First-principles data

Experiment gives unstrained PbSnS2 (Pnma) an optical gap of 1.05 eV.
Task: estimate the RS-DDH result for PbSnS2 [Amm2] ((001) in-plane biaxial strain of -0.5%).
Answer: calculated band gap 0.79 eV